RuCuGe₂₄Si₃₂P₆ (P1, triclinic)
functional: DFT (r2SCAN)
bulk modulus: 85 GPa

α-GaGeTe
functional: the study of doping limits (r²SCAN+rVV10, against HSE06's band edges)
n-type doping limit below the conduction-band bottom: 0.03 eV
p-type doping limit above the valence-band top: -0.92 eV

BaSr₄O₅ (R3̄m, rhombohedral)
functional: DFT (r2SCAN)
volume: 17.9 Å³ per atom

Mg2SeS (I-42d)
functional: DFT (r2SCAN)
density: 2.71 g/cm³
energy above competing phases: 22 meV/atom
cohesive energy: 3.78 eV/atom

LiNi₃O₄(100) surface (C2/m, monoclinic)
functional: r²SCAN+U
remark: with the H2O split
adsorption energy of H2O on a metal or metalloid ion: -2.00 eV
adsorption energy of H2O on a metal or metalloid ion less that of NH3: -0.65 eV

CrTiO₄ (Cmmm, orthorhombic)
functional: r²SCAN+U
net moment: 0.33 μB per atom

SrFe₂O₆ (P3̄1m, trigonal)
functional: r²SCAN+U
bulk modulus: 109 GPa

Fe₂CoSn (F4̄3m, cubic)
functional: DFT (r2SCAN)
energy of the cheapest swap of two unlike atoms: -0.33 eV